Computed values

Task: estimate the HSE06 result for the point defect N_{P} in β-CdP2 in #96 (8b (0.02, 0.02, 0.63)).
Answer: transition level ε(+/0) measured from the VBM 0.06 eV and transition level ε(+/0) measured down from the CBM 2.09 eV